Within r²SCAN, orthorhombic lanthanum magnesium silicide La4MgSi4 in Pnma is found to have a bulk modulus of 57 GPa. Within r²SCAN, the cubic thorium ruthenium telluride ThRuTe (1 0 0) surface in F-43m is found to have an E_surf of 0.93 J/m2. Ca3SiO in Pnma was studied in r²SCAN, where its calculated density equals 2.63 g/cc, its decomposition energy ΔE_d (compound minus competing phases) equals -26 meV/atom and its cohesive energy (E_coh) equals 4.39 eV atom⁻¹. Sr16W8O39S in P1 was studied in r²SCAN, where its mean atomic volume equals 14.4 Å³/atom. the tetragonal magnesium manganese oxide Mg2MnO4 (1 1 0) surface in P4122 was studied in r²SCAN (remark: may be polar), where its E_surf equals 1.78 J/m2. orthorhombic Rb2Sr2GeNb2O10 in Ccce was studied in r²SCAN, where its heat of formation equals -2.74 eV atom⁻¹. Within r²SCAN, triclinic copper molybdenum oxide Cu2Mo4O13 in P-1 is found to have a calculated density of 4.59 g/cc, a decomposition energy ΔE_d (compound minus competing phases) of 12 meV/atom and a cohesive energy (E_coh) of 5.36 eV atom⁻¹. FeNi2Zn in P4/mmm was studied in r²SCAN, where its bulk modulus equals 176 GPa. orthorhombic manganese iron boride MnFe6B2 in Immm was studied in r²SCAN, where its magnetization M equals 1.97 Bohr magnetons per atom. rhombohedral potassium sodium calcium chloride K3NaCaCl6 in R-3c was studied in r²SCAN, where its modulus of rigidity equals 11 GPa and its elastic modulus (E) equals 28 GPa. triclinic magnesium chromium vanadium oxide Mg24CrV5O30 in P1 was studied in r²SCAN+U, where its magnetization M equals 0.00 Bohr magnetons per atom. Within r²SCAN, an interstitial H atom in orthorhombic intermetallic Ca2NiPd2 in Immm is found to have a binding energy (BE) of one additional H atom of 0.23 eV, a change in cell volume induced by one extra hydrogen atom of 3.8 Å3 and a change in total magnetic moment of the cell on adding one H atom of 0.00 μ_B.